Q: What does LDA (VWN) give for Sr2MnPtO6 in P4/mmm?
A: The magnetic moment is 0.3 μB per atom.